Simulation summary

| formula | symmetry | method | result |
|---|---|---|---|
| orthorhombic Cs5SiBiAs2(100) surface | Pnma | r²SCAN | valence band maximum below the vacuum level 2.3 eV |
| monoclinic Li2GeSe3 | Cc | r2SCAN+rVV10 | magnetic moment 0.0 μ_B/atom |
| SrZn5 | P6/mmm | r²SCAN | ratio of the two largest principal plasma energies (smaller/larger) 0.84; flat-surface absorptance averaged over the solar spectrum 32 %; visible light transmittance of a film 10 nm thick 16 %; Q_LSP (−ε′/ε″) at 350 nm 1.19; reflectance at 350 nm 68 %; absolute reflectance anisotropy between polarizations at 350 nm 5 points |
| tetragonal Dy3PaNi4B16 | I-4m2 | r²SCAN | maximum zone-center phonon frequency without the nonanalytic correction 1130 cm⁻¹; lowest optical phonon frequency 110 cm⁻¹; RMS phonon frequency 552 cm⁻¹ |